First-principles data

According to DFT (PBEsol), InAl2As3 [Cc, monoclinic] has a lowest optical phonon at the zone centre (negative if imaginary) of 51.90 cm⁻¹.

According to PET-OMat-S+D3(BJ) (machine-learned potential), a S substitutional on Te (site 5 of 7) in Cd4Hg3Te7 [C2, monoclinic] (sublattice concentration 1/14) has a substitution energy of -0.51 eV.